First-principles data

formula; space group; system; theory; result; expt.
MnNi6Ge6; P6/mmm; -; r2SCAN meta-GGA; "crystallographic density Dx 8.30 g/cm3; signed distance to the hull of all other phases (positive above) 69 meV atom⁻¹; cohesive energy per atom 4.40 eV/atom; DOS at the Fermi level 0.29 per eV per atom"; -
AlNi8Ge7Te8O48; P312; -; r²SCAN+U; "crystallographic density Dx 6.11 g/cm3; signed distance to the hull of all other phases (positive above) 37 meV atom⁻¹; DOS at the Fermi level 0.17 per eV per atom"; -
Nb24O25; P4/mmm; -; r2SCAN meta-GGA; "crystallographic density Dx 7.20 g/cm3; signed distance to the hull of all other phases (positive above) 48 meV atom⁻¹; cohesive energy per atom 6.81 eV/atom; DOS at the Fermi level 0.33 per eV per atom"; -
NaReN2F; P4/mmm; -; DFT (PBEsol); "crystallographic density Dx 7.01 g/cm3; signed distance to the hull of all other phases (positive above) 533 meV atom⁻¹; DOS at the Fermi level 0.29 per eV per atom"; -
RuSc3Br4; I4_1/a; -; r²SCAN+rVV10; "crystallographic density Dx 4.75 g/cm3; signed distance to the hull of all other phases (positive above) 172 meV atom⁻¹; cohesive energy per atom 4.49 eV/atom; DOS at the Fermi level 0.38 per eV per atom"; -
GaRbTe2; I-42d; -; r²SCAN+rVV10; "crystallographic density Dx 4.66 g/cm3; signed distance to the hull of all other phases (positive above) 46 meV atom⁻¹; cohesive energy per atom 3.02 eV/atom"; -
TiCuLaBaO6; P4/mmm; -; r²SCAN+U; "crystallographic density Dx 6.56 g/cm3; signed distance to the hull of all other phases (positive above) 16 meV atom⁻¹; DOS at the Fermi level 0.05 per eV per atom"; -
Ga3CuTeS4; P1; -; r2SCAN meta-GGA; "crystallographic density Dx 4.41 g/cm3; signed distance to the hull of all other phases (positive above) 37 meV atom⁻¹; cohesive energy per atom 3.60 eV/atom"; -
FeMnVTi; F-43m; -; r2SCAN meta-GGA; "crystallographic density Dx 6.53 g/cm3; signed distance to the hull of all other phases (positive above) 76 meV atom⁻¹; cohesive energy per atom 4.46 eV/atom; DOS at the Fermi level 0.59 per eV per atom"; -
Sn2Ni5Co; Amm2; -; r2SCAN meta-GGA; "crystallographic density Dx 9.67 g/cm3; signed distance to the hull of all other phases (positive above) 76 meV atom⁻¹; cohesive energy per atom 4.38 eV/atom; DOS at the Fermi level 0.62 per eV per atom"; -
TmYBi2; I41/amd; -; r2SCAN meta-GGA; "crystallographic density Dx 9.08 g/cm3; signed distance to the hull of all other phases (positive above) 2 meV atom⁻¹; DOS at the Fermi level 0.11 per eV per atom"; -
ZnMgBa2As2F2; P-4m2; -; r2SCAN meta-GGA; "crystallographic density Dx 5.15 g/cm3; signed distance to the hull of all other phases (positive above) -9 meV atom⁻¹; cohesive energy per atom 4.07 eV/atom"; -
Hg8Zr8Hf8C12O; P3m1; spin polarization neglected; r2SCAN meta-GGA; "crystallographic density Dx 11.14 g/cm3; cohesive energy per atom 6.13 eV/atom; DOS at the Fermi level 0.191 per eV per atom"; -
PdAu2; P-3m1; -; r2SCAN meta-GGA; "crystallographic density Dx 16.64 g/cm3; signed distance to the hull of all other phases (positive above) 40 meV atom⁻¹; cohesive energy per atom 3.69 eV/atom; DOS at the Fermi level 0.39 per eV per atom"; -
AgZn2GaSe4; I-42m; -; r2SCAN meta-GGA; "crystallographic density Dx 5.45 g/cm3; signed distance to the hull of all other phases (positive above) 9 meV atom⁻¹; cohesive energy per atom 3.03 eV/atom"; -
Ni2BeSi; Fm-3m; -; r2SCAN meta-GGA; "crystallographic density Dx 6.55 g/cm3; signed distance to the hull of all other phases (positive above) -26 meV atom⁻¹; cohesive energy per atom 4.96 eV/atom; DOS at the Fermi level 0.39 per eV per atom"; -
Mn2Ti3Si3; P6_3/mcm; -; r2SCAN meta-GGA; "crystallographic density Dx 5.14 g/cm3; signed distance to the hull of all other phases (positive above) 44 meV atom⁻¹; cohesive energy per atom 4.97 eV/atom; DOS at the Fermi level 0.58 per eV per atom"; -
ZrMn2O6; Pbcn; -; r2SCAN meta-GGA; "crystallographic density Dx 5.59 g/cm3; signed distance to the hull of all other phases (positive above) 14 meV atom⁻¹; cohesive energy per atom 5.82 eV/atom"; -
SeO2; P212121; -; r²SCAN+rVV10; "crystallographic density Dx 4.29 g/cm3; signed distance to the hull of all other phases (positive above) 20 meV atom⁻¹; cohesive energy per atom 3.53 eV/atom"; SeO2 (selenolite, tetragonal, P42/mbc): density 4.161 g/cm³ (299 K, X-ray diffraction)
Cd3Hg2Au2Rh; C2/m; -; DFT (PBEsol); "crystallographic density Dx 12.88 g/cm3; DOS at the Fermi level 0.41 per eV per atom"; -
Zr6PaGdO16; I-4m2; -; r2SCAN meta-GGA; "crystallographic density Dx 6.96 g/cm3; signed distance to the hull of all other phases (positive above) 49 meV atom⁻¹; cohesive energy per atom 7.48 eV/atom"; -
ordered OsGa0.5Al1.5; C2; -; r²SCAN+rVV10; "crystallographic density Dx 10.66 g/cm3; signed distance to the hull of all other phases (positive above) 15 meV atom⁻¹; cohesive energy per atom 5.75 eV/atom"; -
MnKS2; P-1; -; r2SCAN meta-GGA; "crystallographic density Dx 2.54 g/cm3; signed distance to the hull of all other phases (positive above) 8 meV atom⁻¹; cohesive energy per atom 3.69 eV/atom"; -
Be2Cu2Ni; I4/mmm; -; r2SCAN meta-GGA; "crystallographic density Dx 7.07 g/cm3; signed distance to the hull of all other phases (positive above) 2 meV atom⁻¹; cohesive energy per atom 4.24 eV/atom; DOS at the Fermi level 0.32 per eV per atom"; -
spinel cadmium aluminate; Fd-3m; -; r²SCAN+rVV10; "crystallographic density Dx 5.24 g/cm3; signed distance to the hull of all other phases (positive above) 37 meV atom⁻¹; cohesive energy per atom 5.63 eV/atom"; -
NaCl-type barium oxide; -; -; DFT-LDA; "crystallographic density Dx 6.35 g/cm3; signed distance to the hull of all other phases (positive above) 9 meV atom⁻¹"; density 6.09 g/cm³ (halite, calculated from molar volume)
Ti6Pt7Ge3As4; R3; -; r2SCAN meta-GGA; "crystallographic density Dx 9.84 g/cm3; signed distance to the hull of all other phases (positive above) 46 meV atom⁻¹; cohesive energy per atom 5.41 eV/atom"; -
RbVF4; P-62m; -; r²SCAN+U; "crystallographic density Dx 3.61 g/cm3; signed distance to the hull of all other phases (positive above) 20 meV atom⁻¹"; -
Pt3Ga2Si4; P4/mbm; -; r2SCAN meta-GGA; "crystallographic density Dx 9.67 g/cm3; cohesive energy per atom 5.10 eV/atom; DOS at the Fermi level 0.23 per eV per atom"; -
CaLaZn(PO4)F4; C2; -; r2SCAN meta-GGA; "crystallographic density Dx 4.54 g/cm3; cohesive energy per atom 5.46 eV/atom"; -
InSr2NaAs2Te; C2/m; -; r²SCAN+rVV10; "crystallographic density Dx 4.74 g/cm3; signed distance to the hull of all other phases (positive above) 14 meV atom⁻¹; cohesive energy per atom 3.52 eV/atom"; -
AgGaC2O6; R-3; -; r²SCAN+rVV10; "crystallographic density Dx 4.72 g/cm3; signed distance to the hull of all other phases (positive above) -25 meV atom⁻¹; cohesive energy per atom 5.32 eV/atom"; -